First-principles data

transition-state theory on optB88-vdW//r2SCAN+rVV10 run on amorphous HfO2 with 6.7 OH/nm², reaction Hf(NMe2)4 → HfC8H24N4(H)* (in which the surface's O-H bond parts, with what it took from the surface in brackets; Hf(NMe2)4 = tetrakis(dimethylamido)hafnium) at a full inhibitor layer of phenylphosphonic acid (bound by PhPO3H2 + OH* → PC6H5O3* + H* + H2O; 3.3 per nm²), 1.19 nm² cell, gas at 10 Pa (remark: not checked against measurements; one patch of a glass that a learned potential made; the product can fall back, so it assumes a further step that takes 1 s; with estimated vibrations) finished: log10 of net reaction events per site per second at 150 °C, disregarding competing reactions = -13.2, log10 of net reaction events per site per second at 250 °C, disregarding competing reactions = -14.6, log10 of net reaction events per site per second at 350 °C, disregarding competing reactions = -15.6